Computed values

Within RPBE//rev-vdW-DF2, HCO adsorbed on Ru(0001) precovered with 1.3 chd per nm² (1.59 nm² cell, chd: 1,3-cyclohexadiene) (remark: the same calculation in rev-vdW-DF2 missed its lab check on clean surfaces; an adsorbed state may be short-lived; the search may have missed a lower arrangement of the layer) is found to have a formation energy (against CH4(g), H2O(g) and H2(g)) of 1.88 eV. Within rev-vdW-DF2//r²SCAN+rVV10, adsorption structure of Cl₂ on bare, non-hydroxylated m-HfO₂(001) (coverage 0.95 per nm², reacted: split into Cl (on Hf) and Cl (on O), 1 Cl-Cl bond opened) (remark: not checked against measurements; the surface is metastable, as it has a lower form; other products may be lower) is found to have a reactive adsorption energy from the gas (negative if exothermic) of -1.92 eV. Manganese incorporated on the aluminum sublattice in alpha-Al₂O₃ (charge +1, spin 3/2, about C3 symmetry, nucleus: Al with 6 O at 1.84 to 1.99 Å, 2.82 Å from the atom with the most spin, mean of 3 alike) was studied in DD-PBE0 on HSE06 geometries (remark: the isotropic part lacks core polarization), where its isotropic ²⁷Al hyperfine coupling a equals 4.14 MHz and its axial ²⁷Al hyperfine coupling b (A∥ = a + 2b) equals 1.05 MHz. InGaZnO₄ (R3m) containing 1.4×10²¹ cm⁻³ of Re_Zn defects (11.1% of Zn sites) (Ga/Zn layered crystal (distinct Ga and Zn layers), neutral dopant superlattice, pristine r2SCAN lattice constants, dopant site symmetry 1, without spin-orbit coupling) was studied in TASK on r²SCAN geometries (remark: not checked against measurements; another form is close in energy, and other methods may prefer it), where its shift on doping of the lowest level into which the conduction band edge splits (majority spin) equals -1.016 eV, its spectral weight of the lowest level into which the conduction band edge splits (majority spin) equals 17 %, its shift on doping of the second-lowest level into which the conduction band edge splits (majority spin) equals 0.043 eV and its spectral weight of the second-lowest level into which the conduction band edge splits (majority spin) equals 81 %. A Zn atom (neighbours O at 1.90, 1.99, 2.01 and 2.07 Å; nearest metal Zn at 2.81 Å; 4.48 Å from the defect) at an O vacancy holding one H (charge 0; as H on metal; the missing O was bonded to 2 Ga and 1 Zn; nearest metals Ga at 1.8 Å, Ga at 1.8 Å, Ga at 3.5 Å, Zn at 3.6 Å and Zn at 3.6 Å) in amorphous Ga-Zn oxide (Ga:Zn = 1:1) was studied in HSE06 on r²SCAN geometries (remark: a learned potential made the glass; this form is never the stable one in HSE06), where its net s spin on the atom (in its PAW sphere) equals 0.003 electrons, its net p spin on the atom (in its PAW sphere) equals 0.002 electrons and its net d spin on the atom (in its PAW sphere) equals 0.001 electrons. Within r²SCAN+rVV10//rev-vdW-DF2, SiCl₂CH₃(ads) → SiClCH₃(ads) + Cl(ads) on Ti₅Si₃(0001) with mixed Si/Ti termination (remark: the same calculation in rev-vdW-DF2 missed its lab check; run without spin, with rev-vdW-DF2's change with spin added; the program warned about an electronic state; no saddle was found on the path) is found to have an energy of the proposed path's top above the adsorbed reactant of 0.75 eV. The etch step (*Ge)2GeBr2 + Br(g) → (*Ge)GeBr3 + *Ge• (Br• breaking the Ge-Ge back bond; once the site has reacted with 1 Br2) on Ge(100)-(2×1), with one Br on each dimer atom (1.28 nm² cell) was studied in rev-vdW-DF2//r²SCAN+rVV10 (remark: not checked against measurements; includes the strain of a crowded layer; one ligand starts as a bridge to another atom; without the halogen atom's spin-orbit coupling), where its adsorption energy before reaction (negative if bound) equals -0.61 eV. Within HSE06 on r²SCAN+rVV10 geometries, polar orthorhombic (Pca21) Hf0.5Zr0.5O2 with Si on 3.12% of the cation sites and uncompensated vacancies on 3.12% of the O sites (stress-free, one quasi-random Zr16Hf15SiO62 cell) (remark: not checked against measurements) is found to have a calculated band gap (counting any defect levels) of 2.1 eV. Within harmonic transition-state theory on RPBE//rev-vdW-DF2, the decomposition of SiH₃CH₃* to SiH₂CH₃* + H* over silicon-terminated tetragonal MoSi₂(112) with preadsorbed fluorine (16.9 atoms/nm²) (slab area 1.24 × 10⁻¹⁴ cm² per cell) (remark: the layer has a lower arrangement that the search missed; the surface itself rearranges; the layer rearranges into a higher form than its reference, and a lower one may exist; may include a further rebuilding of the surface; only an estimate, as no saddle converged) is found to have a log10 of the reaction probability per collision from the gas (300 °C, if the layer doesn't block it) of -22.9. BH₃(ads) → BH₂(ads) + H(ads) on Mo(321) at a (CH₃)₃CN precoverage of 3.0 nm⁻² (slab area 1.67 × 10⁻¹⁴ cm² per cell) was studied in harmonic transition-state theory on optB88-vdW//rev-vdW-DF2 (remark: the same calculation in rev-vdW-DF2 missed its lab check on clean surfaces' barriers; the layer rearranges into a lower form than its reference; the layer has a lower arrangement that the search missed; counts from the reactant's rearranged layer; the search may have missed a lower arrangement of the layer), where its log10 of the forward rate constant in s⁻¹ (200 °C) equals 13.0, its log10 of the forward rate constant in s⁻¹ (300 °C) equals 13.1, its log10 of the forward rate constant in s⁻¹ (400 °C) equals 13.1 and its log10 of the backward rate constant in s⁻¹ (300 °C, per site at unit coverages) equals 6.6. A Zn atom (bonded to 4 O; 2.32 Å from the defect) at an O vacancy (charge +2; the missing O was bonded to 1 In and 2 Zn; nearest metals In at 2.1 Å, Zn at 2.3 Å, Zn at 2.4 Å, Zn at 3.1 Å and Zn at 3.1 Å) in In-Zn-O in the amorphous phase (In:Zn at. ratio 1:5) was studied in HSE06 on r²SCAN geometries (remark: such values missed their lab check; a learned potential made the glass; the sign means little, as η is near 1), where its quadrupole coupling C_Q of ⁶⁷Zn equals 32.2 MHz. Within r2SCAN, an O atom (bonded to 2 Ga and 1 Zn; 3.08 Å from the defect) at an O vacancy holding two H (charge +2; as one H on metal and a hydroxyl; the missing O was bonded to 2 Ga and 2 Zn; nearest metals Zn at 1.5 Å, Ga at 1.9 Å, Zn at 2.2 Å, Ga at 2.3 Å and Ga at 3.3 Å) in amorphous phase of In-Ga-Zn-O with 1:3:2 cation stoichiometry (remark: such values missed their lab check; a learned potential made the glass) is found to have a quadrupole coupling C_Q of ¹⁷O of 5.03 MHz and a field-gradient asymmetry η of 0.32. An O atom (neighbours Ga at 1.90 Å (which has 5 O), In at 2.12 Å (5 O), In at 2.14 Å (5 O); 2.47 Å from the defect) at interstitial H (charge -1; as H on metal; nearest metals Ga at 1.6 Å, In at 2.1 Å, Ga at 2.8 Å, Ga at 2.8 Å and Ga at 2.8 Å) in In-Ga-O in the amorphous phase (In:Ga at. ratio 1:2) was studied in r2SCAN (remark: not checked against measurements; a learned potential made the glass; usually not the lowest form at this charge; without the cell's charged background, about 0.2 eV higher per unit of positive charge; with the core hole its sign may differ), where its initial-state O 1s binding-energy shift (relative to its element's mean in the defect-free film) equals -0.44 eV and its initial-state O 1s binding-energy shift (relative to the same atom without the defect) equals -0.41 eV. the aqueous oxidation of the Si-H bond of Si(OH)3-H by H2O2 with HCl (3 further explicit waters, etchant at 1 mol/L, its parts already together, an alternative to the lowest path found, multistep oxidation) was studied in LC-ωPBE-D3(BJ)/SMD//B3LYP-D4 (remark: this method missed its lab check), where its Gibbs energy barrier at 25 °C (largest rise from the reactants or any minimum reached first) equals 126.1 kJ/mol. Barium incorporated on the indium sublattice in ZnInGaO₄ (space group R3m, no. 160) (ordered structure, -1 charge state) was studied in r2SCAN, where its on-site force constant of Ba (softest direction) equals 5.5 eV/Å², its on-site force constant of Ba (intermediate direction) equals 14.5 eV/Å² and its on-site force constant of Ba (stiffest direction) equals 14.5 eV/Å². Within PBE0-D3(BJ) on r²SCAN+rVV10 geometries, the reaction Si-CH3 + HBr → Si-Br + CH4 of one molecule with one Si-CH3 bond in hydrogenated amorphous SiC with 42 atomic percent hydrogen (simulated as Si₄₀C₄₄H₆₀) (single Si–C bond (1.87 Å) selected for a low-lying transition state, with the Si under attack coordinated by 1 H + 3 C and the leaving C coordinated by 3 H + 1 Si, angles to the bond 107°, 112° and 114°) (remark: the glass is a bond-switching model; a higher saddle may lie on the way) is found to have a calculated gap of the cell at Γ (at the transition state) of 4.15 eV.